Computed values

anatase-based superlattice with TiO2 and HfO2 layers parallel to the (100) plane, 2 and 1 cation planes in turn, stress-free, space group Imma by r2SCAN+rVV10 (remark: not checked against measurements; functionals give different space groups) => CN_eff(Hf) 5.9, maximum hafnium offset with respect to its site in the ideal structure 0.07 angstrom, maximum oxygen offset with respect to its site in the ideal structure 0.11 angstrom
a shorted capacitor of wurtzite Al0.67Sc0.33N (0001) on Ti-ended TiN(111) and under W(110), 8 cation planes thick, ordered alloy with zigzag chains of the rarer cation, rock-salt TiN and bcc W strained to fit the film, abrupt single-domain model, polarized toward the top interface by r2SCAN+rVV10 (remark: not checked against measurements; the bottom electrode is strained by up to 5.6%) => zero-field surface-normal polarization of the local structure at mid-thickness (layered hexagonal P6₃/mmc phase taken as P = 0) 111.4 μC cm⁻², electric displacement at the centre of the film 113.8 μC cm⁻², relative change in out-of-plane lattice spacing from bulk to film center at the same in-plane lattice 0.7 %
argutite (germanium dioxide), substitutional osmium on the germanium site (OsGe), charge 0, spin 1, about D2h symmetry, nucleus: O with 2 Ge at 1.86 to 1.89 Å and 1 Os at 1.97 Å, 1.97 Å from the atom with the most spin, mean of 4 alike by r2SCAN on HSE06 geometries => e²qQ/h for ¹⁷O 6.41 MHz, N↑ − N↓ in the atom's Voronoi cell 0.088 electrons
Zr_Nb substitutional defect in amorphous Ni60Nb40, site-averaged by r²SCAN (remark: this method missed its lab check; a learned potential made the glass; only 2 sites gave a value; sites were chosen for an easy hop of the host's atom) => excess activation energy of vacancy-mediated hopping over Nb's own (hop barrier difference less vacancy binding) -0.64 eV
AlP (F-43m) with Te on 1.56% of the P sites (3.8×10²⁰ cm⁻³), periodic array of neutral dopants, at the undoped r2SCAN lattice, no spin-orbit coupling by r²SCAN (remark: not checked against measurements) => Fermi velocity relative to that of the undoped band, corrected for supercell zone folding 1.01, Bloch spectral weight of the unfolded band at the Fermi level EF 94 %, Te-projected weight of the band at EF 1.7 %, projection of the pristine host band onto the atom the dopant replaces, at the Fermi surface 0.7 %
the third intermediate in the aqueous cleavage of the Si-Si bond of SiH2-Si on an edge of a ten-atom cage cut from silicon and capped with H, as on a (100) face (a cluster model of silicon) by NH2O⁻, 3 further explicit waters, etchant at 1 mol/L, associative path; at this point: with the bond broken and a new group on the center by B3LYP-D4/C-PCM => Si–Si distance to the leaving group 4.811 angstrom
clean monoclinic ZrO2(-111) surface, Cl atom (in Cl3Ge; bonded to Ge) of reacted GeCl4 (split into Cl3Ge (on O and Zr) and Cl (on Zr)), adsorbate coverage of 0.75 per nm² by r2SCAN ΔSCF on r2SCAN+rVV10 geometries (remark: its lab check passed, but had no case like this; other products may be lower) => Cl 2p3/2 binding energy (referenced to the vacuum level of the adsorbate-free surface, calibrated to one measured line) 205.48 eV
a-InGaO (In:Ga = 2:1), O atom (bonded to 3 In; to 3 In and 1 Ga without the defect; 2.92 Å from the defect) at interstitial H (charge -1; as a hydroxyl; nearest metals Ga at 2.5 Å, In at 2.7 Å, In at 2.8 Å, In at 3.0 Å and In at 3.1 Å) by r²SCAN (remark: not checked against measurements; a learned potential made the glass; it may ionize in a larger cell; metals trap two of the electrons, and in HSE06 such forms are almost never as stable as charge +1; includes a lasting rearrangement of the glass; without the cell's charged background, about 0.2 eV higher per unit of positive charge; with the core hole its sign may differ) => initial-state O 1s core-level shift (CLS) from the mean O binding energy in the defect-free film -0.41 eV, O 1s BE shift (initial state only, same atom, defective minus pristine) -0.78 eV
interstitial C near the interface of nitrided SiO2 on 4H-SiC(11-20), 0.9 Å into the 4H-SiC from interface 2, bonded to 1 O at charge +2, bonded to 1 N + 3 Si at charge -2, Fermi level at the VBM of 4H-SiC, against graphite by HISS (remark: one site in one model; not converged with the cell's size; its depth differs with its charge; not checked against measurements) => formation energy of the +2 charge state 3.29 eV
a-GaZnO (Ga:Zn = 5:1), Ga atom (bonded to 4 O at 1.79 to 1.89 Å) (the lower in coupling of 2 such), melt-quench model no. 8, without defects by HSE06 on r2SCAN geometries (remark: such values missed their lab check; a learned potential made the glass; the sign means little, as η is near 1) => NQCC C_Q for Ga-71 -20.8 MHz
indium gallium zinc oxide (ZnInGaO4) (space group R3m), substitutional vanadium on the indium site, ordered supercell, q = +1, 1 unpaired e⁻, free carriers excluded as phonon scatterers, 1×10²⁰ defects/cm³, averaged over all directions by r2SCAN + T-matrix and Boltzmann transport (remark: this method missed its lab check on dopants that give free carriers; the defect's scattering is probably a little low; leaves out scattering by the defect's spin or reorientation; the change in the bonds probably reaches beyond the atoms calculated; the real, disordered material conducts heat much less well) => κL (300 K, boundary MFP 20 nm) 5.09 W/mK, κL (300 K, boundary MFP 100 nm) 8.59 W/mK, κL (300 K, boundary MFP 1000 nm) 14.1 W/mK
OH-terminated Si(111) (one OH per surface Si atom), band of the torsion of OH bonded to Si (mixed with the motion of the slab's own bonds; 5 modes per cell) at the reacting site before the step O-H* + HfCl4 → O-HfCl3* + HCl, 1.2 nm² surface cell by GGA-PBEsol (remark: an idealized termination; less sure, as it couples to atoms that were held) => ω_harm (intensity-weighted mean) 315 cm⁻¹